1. Th$_{2}$AsTe$_{2}$ in P-3m1: r2SCAN+rVV10 formation energy per atom -1.4 eV/atom
2. Ba2BeN2 in I4/mmm: r2SCAN meta-GGA formation energy per atom -0.9 eV/atom
3. Ra$_{2}$BiFeS$_{5}$ in Pnma: r2SCAN+rVV10 formation energy per atom -1.4 eV/atom
4. Cs2Gd2Sb2Se9 in C2/m: r2SCAN+rVV10 formation energy per atom -1.2 eV/atom